Calculated properties

Compound & Space group & Method & Magnetic moment [Bohr magnetons per atom] \\
\hline
monoclinic barium nitridoborate & C2/m, monoclinic & DFT-PBE & 0.00 \\